{"compound": "monoclinic Ca-Pd-Sn compound Ca₃Pd₂Sn₃", "space_group": "No. 12", "method": "DFT (PBEsol)", "lowest optical phonon at the zone centre (negative if imaginary) [cm⁻¹]": 39.99}
{"compound": "rhombohedral Hg₄CdSe₂Te₃", "space_group": "No. 160", "method": "DFT (PBEsol)", "lowest optical phonon at the zone centre (negative if imaginary) [cm⁻¹]": 15.84}
{"compound": "tetragonal Rh-Pt compound RhPt₄", "space_group": "No. 87", "method": "DFT (PBEsol)", "lowest optical phonon at the zone centre (negative if imaginary) [cm⁻¹]": 101.9}
{"compound": "orthorhombic Sc₂Se₂Te", "space_group": "No. 71", "method": "DFT (PBEsol)", "lowest optical phonon at the zone centre (negative if imaginary) [cm⁻¹]": 48.09}